Q: What does DFT (LDA) give for rhombohedral Ni2Se3 in R-3 (remark: doubtful: it includes the strain energy of another functional's geometry)?
A: The ΔHf is -0.23 eV/atom.

Q: What does DFT-r2SCAN give for the hexagonal Sc2SbSe(11-20) surface in P-6m2 (9.8 Å film)?
A: The work function is 3.89 eV.

Task: estimate the DFT (LDA) result for the orthorhombic ordered Ta0.5Nb1.5C(100) surface in Pmn2_1 (9.2 Å film).
Answer: work function 3.36 eV

Task: estimate the DFT-r2SCAN result for a neutral Pd-on-Au antisite in monoclinic Pt3Pd4Au in C2/m (32-atom cell).
Answer: mean radial shift ⟨Δr⟩ of the defect's first neighbours (negative if inward) -0.018 Å and largest host-atom relaxation distance 0.026 Å

Q: What does DFT-PBEsol give for Al2SiO5 in Cmcm?
A: The mean clamped-ion dielectric constant is 3.146 and the orientationally averaged refractive index in the long-wavelength limit is 1.774.
In the lab, Al2SiO5 (orthorhombic) shows a refractive index of 1.66 (at 589 nm).

Q: What does HISS give for the (100) surface of Ga3Al2P5 in C2 (12.9 Å film) (remark: doubtful: it includes the strain energy of another functional's geometry)?
A: The surface energy per unit area is 1.57 J/m².

Q: What does DFT-r2SCAN give for the tetragonal Hf8Sn(110) surface in I4/mmm (13.4 Å film)?
A: The surface energy per unit area is 2.10 J/m².

Q: What does r²SCAN+D3(BJ)-ATM give for Ge substituting for B in orthorhombic InAl2BP4 in Amm2 (1 in 4)?
A: The substitution energy is -0.77 eV.

Task: estimate the SCAN+rVV10 result for the monoclinic KAuCdS2(010) surface in P2/c (16.0 Å film).
Answer: E_vac − E_VBM 5.09 eV

Task: estimate the r²SCAN+D3(BJ) result for I substituting for S (site 6 of 7) in triclinic Nb2W2S7Se in P1 (1 in 28).
Answer: lattice constant a 3.281 Å, lattice constant b 5.688 Å, length of lattice vector c 12.85 Å, mean dopant–neighbour distance over the 3 closest atoms 2.777 Å and atomic volume change ΔΩ/Ω0 1.767 %

Task: estimate the DFT-r2SCAN result for neutral N at an interstitial site in trigonal CaPdIn in P31m (27-atom cell, from the pure elements).
Answer: ΔEf 0.38 eV

Q: What does DFT-r2SCAN give for the monoclinic MgCdSeTe(010) surface in Cc (13.2 Å film)?
A: The theoretical minimum direct energy gap is 2.347 eV.

Task: estimate the LAK result for hexagonal TiCrC2 in P6_3/mmc.
Answer: density of states N(E) averaged over approximately EF ± 0.4 eV 0.201 states/eV per atom

Task: estimate the MACE-MPA-0 (machine-learned potential) result for monoclinic Ni2Cu3Ag3Al2 in Pm.
Answer: arithmetic mean of the Voigt and Reuss shear moduli 37.72 GPa, polycrystalline Young's modulus (Hill) 101.2 GPa, highest zone-center phonon frequency of the computed cell 336.7 cm-1, mixing energy relative to NiCu3Al and NiAg3Al in the R3m structure 29.72 meV per atom, polycrystalline Poisson's ratio ν (Hill average) 0.342 and isotropic aggregate VP 4.435 km s⁻¹

Task: estimate the DFT-PBEsol result for a (100) film of YSc2Sb3 (about 8 Å thick ({110} on the underlying cubic axes), with Lu for the outermost Y).
Answer: density of states N(E) averaged over approximately EF ± 0.2 eV 0.310 states/eV per atom

Q: What does DFT-r2SCAN give for monoclinic Tl2CO3 in C2/m?
A: The lattice constant a is 12.55 Å, the lattice constant b is 5.407 Å and the length of lattice vector c is 7.579 Å.

Q: What does DFT-HSE06 give for a neutral La monovacancy (next to 1 Ni and 6 Pt) in orthorhombic La4Pt3Ni in Pmm2 (32-atom cell)?
A: The density of states N(E) averaged over approximately EF ± 0.4 eV is 0.583 states/eV per atom.

Q: What does r²SCAN+SOC give for Ag substituting for Mg (next to 6 Mg, 4 Sr and 2 Zn) in orthorhombic SrMg4Zn in Pmma (1 in 16)?
A: The density of states N(E) averaged over approximately EF ± 0.4 eV is 0.462 states/eV per atom.

Q: What does DFT-r2SCAN give for the hexagonal La6AlSb2(10-10) surface in P-62m (22.0 Å film)?
A: The surface energy per unit area is 0.76 J/m².

Task: estimate the DFT-PBEsol result for monoclinic InSn3Bi in P2_1/m.
Answer: minimum interatomic distance 3.249 Å

Q: What does DFT-r2SCAN give for cubic ordered W0.25Mo0.75 in Fm-3m?
A: The lattice constant a is 6.310 Å, the D_calc is 12.47 g/cm^3, the avg. NN distance rNN is 2.732 Å and the minimum interatomic distance is 2.732 Å.

Task: estimate the MACE-MPA-0 (machine-learned potential) result for hexagonal RbY2TlS4 in P-6m2.
Answer: mean atomic volume 27.3 Å3/atom

Task: estimate the DFT-r2SCAN result for the (100) surface of Nb2Se in C2/m (13.9 Å film).
Answer: surface energy per unit area 0.96 J/m²

Task: estimate the optPBE-vdW result for Mn substituting for Rh in B2 RhIn (1 in 16) (remark: doubtful: it includes the strain energy of another functional's geometry).
Answer: substitution energy 1.64 eV

Task: estimate the rVV10 result for a neutral vanadium monovacancy in monoclinic MgV2Cl6 in C2/m (27-atom cell, from the pure elements) (remark: not the ground state).
Answer: ΔEf 0.37 eV

Q: What does DFT (LDA) give for the monoclinic Ti5O2(001) surface in C2/c (13.4 Å film)?
A: The theoretical VBM–CBM gap is 0.00 eV.

Task: estimate the DFT-PBEsol result for Hg substituting for Ga (site 2 of 3) in tetragonal Ca2Ir3ZnGa4 in P-4m2 (1 in 16).
Answer: substitution energy 1.65 eV

Q: What does DFT-PBEsol give for tetragonal VWRu in P4/nmm?
A: The ΔHf is -0.07 eV/atom.

Task: estimate the DFT-r2SCAN result for Au substituting for Cu (site 1 of 2) in LaCu6In6 in C2/m (1 in 12).
Answer: density of states N(E) averaged over approximately EF ± 0.4 eV 0.256 states/eV per atom

Task: estimate the DFT-HSE06 result for the (0001) surface of Mg3V2O8 in R-3m (13.7 Å film).
Answer: EA 4.97 eV

Task: estimate the DFT-r2SCAN result for triclinic Sn5TeSe5 in P-1.
Answer: lattice constant a 5.955 Å, lattice constant b 7.208 Å and length of lattice vector c 8.529 Å

Task: estimate the HSE06+D3(BJ) result for orthorhombic NbMo2ReS8 in Imm2.
Answer: theoretical widest gap in the density of states around EF 1.210 eV and theoretical energy separation between the highest filled and lowest empty states 1.210 eV